Simulation summary

1. hydrogen-passivated silicon (111) surface, reaction GeH2(g) + H* → GeH3* (insertion in a surface bond) at a surface Si atom, periodic cell with a 1.15 nm² cross section: r2SCAN+rVV10 saddle-point distance R(Ge···Si) of the bond formed in the reaction 2.43 Å, saddle-point distance R(Ge···H) of the bond formed in the reaction 1.71 Å, TS bond length of the scissile Si-H bond 1.79 Å, lower limit for the imaginary reaction-coordinate frequency of the activated complex 237 cm^-1